With ωB97M-V//ωB97X-D3(BJ), we obtain for gaseous MoCpMe(CO)3 (name: tricarbonyl(cyclopentadienyl)(methyl)molybdenum) a contribution of molybdenum 4d atomic orbitals to the molecular orbital holding the excess electron in the rearranged anion of 53 %, a contribution of carbon 2p atomic orbitals to the molecular orbital holding the excess electron in the rearranged anion of 27 %, a contribution of oxygen 2p atomic orbitals to the molecular orbital holding the excess electron in the rearranged anion of 13 % and an RMS orbital radius r_rms of the additional electron in the rearranged negative ion of 1.8 Å.